Within r²SCAN+rVV10 with HSE06 band edges, hexagonal NbB2(10-11)/bixbyite Lu2O3(110) (remark: this method failed a lab check: a barrier's change between two metals on one substrate) is found to have a Φ_Bn of 2.03 eV and a Φ_Bp of 3.69 eV.

Within r²SCAN+rVV10 with HSE06 band edges, tetragonal MoO2(100)/cubic SiC2N4(111) (remark: this method failed a lab check: a barrier's change between two metals on one substrate) is found to have a Φ_Bn of 3.60 eV and a Φ_Bp of 1.96 eV.

cubic Mo3Si(100)/rhombohedral MgCN2(01-12) was studied in r²SCAN+rVV10 with HSE06 band edges (remark: this method failed a lab check: a barrier's change between two metals on one substrate), where its Φ_Bn equals 1.87 eV and its Φ_Bp equals 3.15 eV.

orthorhombic PtSi(101)/InSe(0001) (P-6m2) was studied in r²SCAN+rVV10 with HSE06 band edges (remark: this method failed a lab check: a barrier's change between two metals on one substrate), where its Φ_Bn equals 0.134 eV and its Φ_Bp equals 0.967 eV.

Within r²SCAN+rVV10 with HSE06 band edges, orthorhombic CrB(010)/orthorhombic Te2SO7(010) (remark: this method failed a lab check: a barrier's change between two metals on one substrate) is found to have a Φ_Bn of 4.18 eV and a Φ_Bp of 0.647 eV.

Within r²SCAN with HSE06 band edges, the BaSi6/Si(100) contact is found to have a Φ_Bn of 0.581 eV and a Φ_Bp of 0.538 eV.

Within r²SCAN+rVV10 with HSE06 band edges, cubic Fe(110)/orthorhombic CsCuO(110) (remark: this method failed a lab check: a barrier's change between two metals on one substrate) is found to have a Φ_Bn of 1.57 eV and a Φ_Bp of 0.616 eV.

hexagonal MnSb(10-10)/tetragonal PtS(101) was studied in r²SCAN+rVV10 with HSE06 band edges (remark: this method failed a lab check: a barrier's change between two metals on one substrate), where its Φ_Bn equals 0.749 eV and its Φ_Bp equals 0.817 eV.